DFT results

At the WC level, iron monoboride (FeB) [P-6m2, no. 187] (+2.25% isotropic strain within the (11-20) plane) shows a density of states within about 0.2 eV of the Fermi level of 0.476 states/eV per atom and a mean Fermi velocity of 3.396 10⁵ m/s.

At the SOGGA level, Pd2AuAl3 [P4/mmm, no. 123] (lattice parameters set to Pd2NiAl3 values) shows a density of states within about 0.2 eV of the Fermi level of 0.238 states/eV per atom.

At the r2SCAN level, Ni3CuAl2 [P3m1] shows a density of states within about 0.2 eV of the Fermi level of 0.797 states/eV per atom, a spin polarisation near the Fermi level of -36.76 % and a largest spin moment on one atom of 0.677 μB.

At the r2SCAN level, NbVSi [P4/nmm, no. 129] shows a density of states within about 0.2 eV of the Fermi level of 0.508 states/eV per atom, a Drude plasma energy (mean over directions) of 4.131 eV, a Drude plasma energy (in the basal plane) of 4.103 eV, a Drude plasma energy (along c) of 4.187 eV, a resistivity times mean free path, ρλ (mean over directions) of 13.49 10⁻¹⁶ Ω m² and a resistivity times mean free path, ρλ (in the basal plane) of 13.93 10⁻¹⁶ Ω m².

According to r2SCAN, Ti2SiN [R-3m, no. 166] has a density of states within about 0.2 eV of the Fermi level of 0.645 states/eV per atom and a mean Fermi velocity of 4.209 10⁵ m/s.

At the r2SCAN+D3(BJ)-ATM+SOC level, Ag2CuAsTe4 [I-4, no. 82] (-1% isotropic strain within the (110) plane) shows a density of states within about 0.2 eV of the Fermi level of 0.198 states/eV per atom.

According to WC, CaLiSn [I4/mmm, no. 139] (lattice parameters set to CaLiBi values) (remark: doubtful) has a density of states within about 0.2 eV of the Fermi level of 0.778 states/eV per atom.

At the r2SCAN level, HfPdAgZn [F-43m] shows a density of states within about 0.2 eV of the Fermi level of 0.582 states/eV per atom, a mean Fermi velocity of 4.974 10⁵ m/s, a Drude plasma energy (mean over directions) of 4.928 eV and a resistivity times mean free path, ρλ (mean over directions) of 11.23 10⁻¹⁶ Ω m².

According to PBEsol, AgSb2Sn [P4mm, no. 99] has a density of states within about 0.2 eV of the Fermi level of 0.522 states/eV per atom and a mean Fermi velocity of 8.916 10⁵ m/s.

According to optB88-vdW, NbCo2Zn [Fm-3m, no. 225] has a density of states within about 0.2 eV of the Fermi level of 0.708 states/eV per atom, a mean Fermi velocity of 2.269 10⁵ m/s, a spin polarisation near the Fermi level of 49.72 % and a largest spin moment on one atom of 0.506 μB.

According to HSE06, CoNiSi2 [Pmn21, no. 31] has a density of states within about 0.2 eV of the Fermi level of 0.160 states/eV per atom.

At the GAM level, PdSi2 [Fm-3m, no. 225] shows a density of states within about 0.2 eV of the Fermi level of 0.298 states/eV per atom, a mean Fermi velocity of 8.084 10⁵ m/s, an elastic constant C11 of 137.9 GPa, an elastic constant C12 of 164.1 GPa and an elastic constant C44 of 36.48 GPa.

According to HSE06, ZnInSn [P4/nmm] (on the lattice of ZnInGa) has a density of states within about 0.2 eV of the Fermi level of 0.328 states/eV per atom.

According to HSE06, Ti2InC [P63/mmc] (+1.2% biaxial strain in the (10-10) plane) has a density of states within about 0.2 eV of the Fermi level of 0.227 states/eV per atom.

At the M06-SX level, ZrZn2Sb [I-4m2, no. 119] shows a density of states within about 0.2 eV of the Fermi level of 0.251 states/eV per atom and a mean Fermi velocity of 7.017 10⁵ m/s.

According to HSE06, W2VMo [Fm-3m, no. 225] (lattice parameters set to Nb2VMo values) has a density of states within about 0.2 eV of the Fermi level of 0.354 states/eV per atom and a mean Fermi velocity of 7.778 10⁵ m/s.

According to PBEsol, Ca2LuWO6 [C2/m, no. 12] (lattice parameters set to Sr2LuWO6 values) has a density of states within about 0.2 eV of the Fermi level of 0.451 states/eV per atom.

At the HSE06 level, NbNi2Al3 [P4/mmm] shows a density of states within about 0.2 eV of the Fermi level of 0.282 states/eV per atom.

At the r2SCAN+SOC level, Sr4SbAs [P4/mmm] shows a density of states within about 0.2 eV of the Fermi level of 0.468 states/eV per atom.

At the HSE03 level, Pt2CuAl [P4mm, no. 99] shows a density of states within about 0.2 eV of the Fermi level of 0.281 states/eV per atom and a mean Fermi velocity of 6.200 10⁵ m/s.

At the HSE06 level, Au2AgCuIn2 [C2, no. 5] shows a density of states within about 0.2 eV of the Fermi level of 0.192 states/eV per atom.

According to HISS+SOC, Ta2Pd [P4/nmm, no. 129] has a density of states within about 0.2 eV of the Fermi level of 0.640 states/eV per atom.

According to LDA, Ti3C2 [P-3m1] (on the lattice of Zr3C2) (remark: doubtful: a control may not isolate what it is meant to, or may not be quite as described) has a density of states within about 0.2 eV of the Fermi level of 0.657 states/eV per atom.

At the LDA level, Ca2MnO3 [Immm] (on the lattice of Ca2CuO3) shows a density of states within about 0.2 eV of the Fermi level of 0.152 states/eV per atom, a spin polarisation near the Fermi level of -8.08 % and a largest spin moment on one atom of 3.118 μB.